Calculated properties

ScSiTe (P-3m1) by DFT-r2SCAN → bulk elastic modulus 32 GPa
(H3O)2(N2O5)(NO3)2 (P-1) by r²SCAN+rVV10 → ΔEf -0.56 eV atom⁻¹
Rb2WO4 (C2/m) by G0W0 from r²SCAN → G0W0-corrected r2SCAN minimum direct band gap 7.45 eV, difference between the direct and fundamental band gaps (G0W0 from r2SCAN) 0.16 eV
Fe4AlB4 (141) surface (Immm) by DFT-r2SCAN → E_surf 2.38 J/m^2
Nd7ThRu8O24 (Pmm2) by DFT-r2SCAN (remark: 4f moments left out; the magnetic order is undecided) → max. atomic moment 0.59 μ_B, magnetisation μ0M 0.07 T, spin polarization ratio at the Fermi energy (absolute value) 81 %, lowest energy among non-FM spin configurations, referenced to FM -11 meV per magnetic atom
Li2Sr3Al2ON4 (P21/c) by DD-r²SCANH with spin-orbit coupling → smallest vertical gap relative to the band gap Eg, both from DD-r2SCANH 0.04 eV
SrHfO3 (Pnma) by r²SCAN, Reuss's bound at 300 K → r2SCAN Reuss-averaged bulk modulus at 300 K 160.9 GPa
spinel Hf3N4 by DFT-r2SCAN → G 103 GPa, Young's modulus 269 GPa
RhIr3Si2 (111) surface (P-4m2) by DFT-r2SCAN → workfunction 5.21 eV
Ti12SiO4N12 (I-43m), face: (1 0 0) by DFT-r2SCAN → average surface energy of the equilibrium crystal shape 1.11 J/m^2, flatness of the equilibrium crystal shape 1, elongation of the equilibrium crystal habit 1, formation energy at a particle size of 5 nm -1.996 eV atom⁻¹
La4Rh3Pt9 (Pm-3m) by DFT-r2SCAN (remark: the magnetic order is undecided) → max. atomic moment 0.59 μ_B, magnetisation μ0M 0.11 T, spin polarization ratio at the Fermi energy (absolute value) 30 %, lowest energy among non-FM spin configurations, referenced to FM 2 meV per magnetic atom
BaCaSmAgO5 (Pmc21) by DFT-r2SCAN → ΔEf -2.48 eV atom⁻¹
Cd9In14GeS32 (001) surface (C2/m) by DFT-r2SCAN (remark: may be polar) → E_surf 0.63 J/m^2
Li2SiTeO6 (R3), neutral oxygen-site vacancy by r²SCAN+rVV10 → vacancy-induced Δμ_tot 0.00 μ_B
Fe5As4 (I4/m) by a learned potential, on slabs that it relaxed and DFT didn't → ⟨γ⟩_Wulff (MLIP-relaxed slabs, not DFT-relaxed) 1.05 J/m^2, percentage area of the dominant form in the equilibrium habit, from slabs optimised with a machine-learned interatomic potential and not DFT 54 %, flatness of the Wulff construction from slabs optimized with a machine-learned interatomic potential and not with DFT 1, elongation of the Wulff polyhedron based on surface slabs relaxed by a machine-learned force field instead of DFT 1.44, Wulff shape sphericity (MLIP-relaxed slabs, no DFT relaxation) 0.89
Ac2GaN2 (Cmcm) by DFT-r2SCAN → bulk elastic modulus 102 GPa
CaY(BO3)(CO3) (P2/c) by DFT-r2SCAN → bulk elastic modulus 94 GPa
HoRu2B2 (111) surface (Fddd), slab: large by RPBE → E_ads(H) from RPBE -0.78 eV, E_ads(N) from RPBE -0.96 eV, difference in energy of adsorption (H minus N) at the GGA-RPBE level 0.19 eV
BaGa4O7 (P63/m) by derived from a search for surface states (r²SCAN) (remark: may differ on a face or cut of like energy) → fraction of the bulk semilocal band gap retained at the surface 90 %
TiTaS (Pmm2) by DFT-r2SCAN → ΔEf -1.06 eV atom⁻¹
TiTaMo4 (111) surface (P4/mmm) by DFT-r2SCAN → E_surf 3.05 J/m^2
Rb3Mo2O8 (C2/m) by r²SCAN+U → calculated density 3.86 g/cm^3, energy above the lowest-energy combination of other phases 83 meV/atom
BiRuS (P213) by DFT-r2SCAN → net magnetization 0.00 μB per atom
KW3Te3 (10-11) surface (R-3) by DFT-r2SCAN (remark: on (10−11), with the saddle 0.11 eV below the gas) → dissociative adsorption barrier of gas-phase H2 (r2SCAN) 0 eV